Task: estimate the HSE06+D3(BJ) result for Re2MoS3Se2Te (#8) (remark: doubtful: the cell and its end members may not have kept one structure).
Answer: energy of mixing from Mo3S3Se2Te and Re3S3Se2Te in the Cm structure -13.01 meV/atom